Calculated properties

Al2B3N5 (#119), at 2 GPa by r2SCAN+D4 => lowest zone-center optical phonon frequency (negative if imaginary) 222.9 1/cm, average high-frequency dielectric constant 4.512, orientationally averaged refractive index in the long-wavelength limit 2.124, birefringence Δn (ne − no) -0.014
TaBa2ScO6 (#38) by PET-MAD-S 1.6+D3(BJ) (machine-learned potential) => volume per atom 13.9 Å³/atom
HgCd4SSeTe3 (#8) by PBEsol => formation energy per atom -0.40 eV per atom
PbGe8Si3 (#156), +0.75% shear strain between [1-100] and [11-20] by HSE06 => calculated direct band gap 0.178 eV
Pb2Tl2S3 (#12), -2% biaxial strain in the (001) plane by r2SCAN+rVV10+SOC => volume per atom 26.9 Å³/atom
Cs3FrBr4 (#65) by PBEsol => calculated bandgap energy 4.16 eV
Zr3MoW2Si3 (Amm2) by optPBE-vdW => volume per atom 17.1 Å³/atom
TlNb8 (#69), on the lattice of Nb8Al by SevenNet-l3i5 (machine-learned potential) (remark: without LO-TO splitting) => maximum zone-center phonon frequency (no LO-TO splitting) 196 1/cm
CaC4S4 (#141) by PBEsol (remark: without LO-TO splitting) => maximum zone-center phonon frequency (no LO-TO splitting) 2143 1/cm
In4TaHf (#123), -1% biaxial strain in the (001) plane by HSE06 => volume per atom 22.0 Å³/atom
NiIrMnTi (#47) by PBEsol (remark: not the ground state; doubtful: it relaxed to a cell whose proportions differ from the given one's by over 8%) => density of states within about 0.2 eV of the Fermi energy 1.032 states/eV per atom, average vF 3.043 10⁵ m/s, spin polarisation in the vicinity of the Fermi level -7.99 %, Voigt–Reuss–Hill shear modulus 92.05 GPa, VRH-averaged elastic modulus E 235.0 GPa, largest on-site spin moment 2.551 Bohr magnetons
OsGaAl (I4mm) by MN12-SX => calculated bandgap energy 0.80 eV